First-principles data

An O atom (neighbours Ga at 1.79 Å (which has 4 O), Zn at 1.93 Å (4 O), Zn at 1.99 Å (4 O); 2.6 Å from the defect) at interstitial H (charge -1; as H on metal; nearest metals Ga at 1.6 Å, Ga at 2.0 Å, In at 2.6 Å, Zn at 3.5 Å and Zn at 3.5 Å) in melt-quenched amorphous InGaZnO4 (quench rate 270 K/ps) was studied in HSE06 on r2SCAN geometries (remark: such values missed their lab check; a learned potential made the glass; usually not the lowest form at this charge), where its ¹⁷O C_Q equals 4.98 MHz and its electric field gradient asymmetry parameter equals 0.72.